1. tetragonal CaLaRh$_2$ (No. 123), neutral vacant La site, vs. pure elements, 32 atoms/cell: r²SCAN formation energy 3.89 eV
2. cubic HfNiCuIn (No. 216): HSE06 density of states within about 0.4 eV of the Fermi level 0.271 states/eV per atom
3. rhombohedral Ti$_5$VAlC$_3$ (No. 160), neutral Al-on-vanadium antisite defect, 40-atom host supercell: GGA-PBEsol (remark: doubtful) net spin moment of the cell 0.605 μB, largest spin moment on one atom 0.176 μB
4. hexagonal LiO, substitutional Co impurity at the Li site (site 1 of 2), 1 of 36 replaced: r²SCAN net spin moment of the cell 2 μB, largest spin moment on one atom 1.919 μB
5. VMo4GeSi2 (I4/mcm), (101) surface, 6.5 Å film: r²SCAN mean distance to the nearest neighbour 2.527 Å, distance between the film's outermost nuclei 5.300 Å, shortest distance between two atoms 2.393 Å
6. monoclinic SnSb$_3$Te$_6$ (No. 8): rVV10 (remark: without LO-TO splitting) highest zone-center phonon frequency 153 cm-1
7. monoclinic Mg$_3$Cu$_8$In (No. 8): HSE06 density of states within about 0.4 eV of the Fermi level 0.330 states/eV per atom
8. rock-salt SrPo, substitutional As impurity at the Po site, 1 of 16 replaced: TM (remark: doubtful) net spin moment of the cell 0.250 μB, largest spin moment on one atom 0.069 μB
9. trigonal Sn$_4$PtS$_{10}$ (No. 164), neutral vacant Sn site (site 1 of 2), 45-atom host supercell: rVV10 (remark: doubtful) net spin moment of the cell 0.100 μB, largest spin moment on one atom 0.029 μB
10. CoNi2, (0001) film, about 12 Å thick ({111} on the underlying cubic axes): r²SCAN net magnetic moment 1.11 μB/atom
11. trigonal Mn$_2$Rh$_3$Ge (No. 164), neutral Rh-on-Ge antisite defect, vs. pure elements, 36 atoms/cell: r²SCAN (remark: doubtful: it includes the strain energy of another functional's geometry) formation energy 2.63 eV
12. rhombohedral CdHg$_3$STe$_3$ (No. 160), substitutional Cu impurity at the Cd site, 1 of 4 replaced: HSE06 (remark: doubtful: it includes the strain energy of another functional's geometry) substitution energy 1.34 eV
13. orthorhombic BaCaSn (No. 62), (001) surface plane, film 4.8 angstroms in thickness: PET-OMat-S (machine-learned potential) surface energy 0.40 J/m2
14. cubic CrAl$_{12}$ (No. 204), (001) surface plane, film 7.5 angstroms in thickness: LDA+SOC net magnetic moment 0.06 μB/atom
15. BaTiO3 (C2/m), (001) surface, 18.1 Å film: HSE06 computed band gap 4.85 eV; vs experimental value: bulk BaTiO3 (tetragonal, P4mm): band gap 3.2 eV
16. trigonal In$_5$AlN$_2$As$_4$ (No. 156), neutral vacant In site (site 4 of 5), vs. pure elements, 36 atoms/cell: HSE06 (remark: doubtful: it includes the strain energy of another functional's geometry) formation energy 2.47 eV
17. monoclinic VNiGe (No. 11), (010) surface plane, film 4.0 angstroms in thickness: r2SCAN+rVV10 surface energy 2.27 J/m2
18. BiSeBr (P3m1), sheet, 2 layers: HSE06+D3 (remark: doubtful) ionization energy 6.31 eV
19. Co4Pt3Ni (Immm), (010) surface, 7.5 Å film: HSE06 (remark: doubtful: the cells may be in different spin or electronic states, so their differences needn't come from the stated change) work function 4.56 eV
20. triclinic Sc$_4$Ta$_2$BC$_3$ (No. 1): r²SCAN volume 15.0 Å³/atom
21. Pt4Zn3Ga (C2/m), Al substituting for Ga, 1 in 4: GAM density of states within about 0.4 eV of the Fermi level 0.228 states/eV per atom
22. tetragonal ScIr$_2$NiB (No. 123), neutral Ni-on-Ir antisite defect, 30-atom host supercell: GGA-PBEsol density of states within about 0.4 eV of the Fermi level 0.324 states/eV per atom
23. monoclinic Be$_2$Ge$_2$PAs$_3$ (No. 5), substitutional B impurity at the Ge site, 1 of 8 replaced: r²SCAN lattice constant a 11.87 Å, lattice constant b 5.283 Å, lattice constant c 5.280 Å, mean distance from the doped site to its 4 nearest neighbours 2.118 Å, change in volume per atom -3.226 %
24. triclinic Fe$_2$Co$_4$Ni$_3$Pd (No. 1): EAM (force field) transverse speed of sound in a polycrystal 2.486 km/s, elastic Debye temperature 367.5 K
25. orthorhombic Ca$_2$MgS$_3$ (No. 71), (100) surface plane, film 11.6 angstroms in thickness: WC ionization energy 4.27 eV
26. rhombohedral PtTe (No. 166), substitutional Re impurity at the Pt site, 1 of 14 replaced: LDA density of states within about 0.4 eV of the Fermi level 0.487 states/eV per atom
27. tetragonal BaAg$_2$O$_2$ (No. 141): r²SCAN density 6.901 g/cm³, mean distance to the nearest neighbour 2.178 Å, lattice constant a 5.856 Å, lattice constant c 10.81 Å, mean distance from Ag to its 2 nearest neighbours 2.077 Å
28. monoclinic Pt$_2$S$_3$Se (No. 10): rVV10 computed smallest direct gap 0.422 eV
29. Zr3Pd4Sb4 (I-42m), neutral Sb interstitial, 33-atom cell, from the pure elements: r2SCAN+SOC (remark: doubtful: it includes the strain energy of another functional's geometry) formation energy 2.38 eV
30. ZrIr$_4$Sn$_6$, (001) film, with a thickness of about 10 Å, orientation given in the ordered crystal's own axes: HSE06 computed band gap 0.00 eV
31. tetragonal Hf$_2$Au$_3$ (No. 129), (101) surface plane, film 10.2 angstroms in thickness: r2SCAN+D3(BJ) work function 3.87 eV
32. Sc5CuS8 (F-43m), neutral He interstitial, 28-atom cell: LDA computed widest gap near the Fermi level 0.934 eV, computed gap between filled and empty levels 0.934 eV